DFT (PBEsol) predicts that Mg2FeBr6 (Fm-3m) has a total magnetic moment per atom of 0.1 μB/atom.